First-principles data

rev-vdW-DF2//r2SCAN+rVV10 run on H-passivated Si(001)-(2×1), reaction Si3H8(g) + H* → Si2H5* + SiH4(g) (exchange with a surface group; the molecule's Si atom gives one of its own H atoms to the leaving group, and takes the surface's) at a surface Ge atom next to Ge, cell cross-section 2.36 nm² parallel to the surface (remark: not checked against measurements) finished: adsorption energy before reaction (negative if bound) = -0.45 eV, reaction energy (from the separated reactants to the separated products) = -0.54 eV, reaction energy (from the separated reactants to the adsorbed products, before desorption) = -0.74 eV, desorption energy of the gaseous product = 0.20 eV
HSE06-D3(BJ)//r2SCAN+rVV10 run on Si(111), with one H on each top Si atom, reaction Si-H* + SiCl4 → Si-SiCl3* + HCl (ligand exchange on a hydrogen-ended surface), 1.15 nm² cell (remark: not checked against measurements) finished: adsorption energy before reaction (negative if bound) = -0.41 eV, reaction energy (from the separated reactants to the separated products) = 0.24 eV, reaction energy (from the separated reactants to the separated products, at the best site found) = 0.18 eV, reaction energy (from the separated reactants to the adsorbed products, before desorption) = 0.01 eV, desorption energy of the gaseous product = 0.23 eV
r2SCAN+rVV10 run on α-cristobalite SiO2(101) with 4.9 single silanols per nm², reaction O-MoCl4* + GeH4 → O-MoHCl3* + GeH3Cl (ligand swap with a co-reactant; following O-H* + MoCl5 → O-MoCl4* + HCl; the grafted Mo is bonded to one O of the surface), 1.63 nm² cell (remark: not checked against measurements) finished: adsorption energy before reaction (negative if bound) = -0.17 eV, reaction energy (from the separated reactants to the separated products) = 0.39 eV, reaction energy (from the separated reactants to the adsorbed products, before desorption) = -0.22 eV, desorption energy of the gaseous product = 0.61 eV
RPBE//r2SCAN+rVV10 run on β-Si3N4(0001) slab capped with 6.0 NH2/nm² and 6.0 NH/nm², etch step (*N)2(*NH)SiH + H2O(g) → (*N)2SiH(OH)···*NH2 (H2O adding across the Si-N back bond (to *NH)), computational cell spanning 1.50 nm² in the surface plane (remark: not checked against measurements) finished: adsorption energy before reaction (negative if bound) = -0.15 eV, reaction energy (from the separated reactants to the product) = 1.00 eV
HSE06-D3(BJ)//r2SCAN+rVV10 run on hydrogen-passivated Ge(100)-2×1 surface with one hydrogen atom on each dimer atom, etch step (*Ge)2GeF2 + H2O(g) → (*Ge)GeF2(OH) + *GeH (H2O breaking the Ge-Ge back bond; once the site has reacted with 1 HF), computational cell spanning 1.28 nm² in the surface plane (remark: not checked against measurements) finished: adsorption energy before reaction (negative if bound) = -0.32 eV, reaction energy (from the separated reactants to the product) = 0.32 eV